First-principles data

At the DFT (PBEsol) level, GaPd2SrP in No. 107 shows a lowest optical phonon at the zone centre (negative if imaginary) of 76.42 cm⁻¹.

At the DFT (PBEsol) level, Pb2ZnCdAs4 in No. 82 shows a lowest optical phonon at the zone centre (negative if imaginary) of 39.94 cm⁻¹.

At the DFT (r2SCAN) level, Hg4CdSeTe4 in No. 160 (+3% biaxial strain in the (11-20) plane) shows a volume of 35.4 Å³ per atom.

According to DFT (PBEsol), AlPdBaSi2 in No. 107 has a volume of 20.1 Å³ per atom.